PET-OMat-S (machine-learned potential) predicts that orthorhombic Cu<sub>4</sub>ZnCdAl<sub>2</sub>Te<sub>8</sub> (Amm2, No. 38) has a bulk elastic modulus of 48 GPa.
PET-OMat-S (machine-learned potential) gives monoclinic MoIr<sub>4</sub>Cu<sub>3</sub>Al<sub>4</sub> (C2, No. 5) a bulk elastic modulus of 187 GPa.
PET-OMat-S (machine-learned potential) gives orthorhombic Co<sub>7</sub>Cu<sub>3</sub> (Amm2, No. 38) a bulk elastic modulus of 177 GPa.
PET-OMat-S (machine-learned potential) predicts that tetragonal ZrMnGe<sub>2</sub> (P4/nmm, No. 129) has a bulk elastic modulus of 113 GPa.
PBEsol predicts that AuAlS2 (C2/c) has a bulk elastic modulus of 84 GPa.
PBEsol predicts that CaCu2GeS4 (I-42m) has a bulk elastic modulus of 67 GPa.
PET-OMat-S (machine-learned potential) gives orthorhombic Nb<sub>5</sub>Ru<sub>3</sub> (Cmmm, No. 65) a bulk elastic modulus of 214 GPa.
PET-MAD-S 1.6 (machine-learned potential) predicts that triclinic FrCs<sub>3</sub>H<sub>4</sub>O<sub>4</sub> (P1, No. 1) has a bulk elastic modulus of 21 GPa.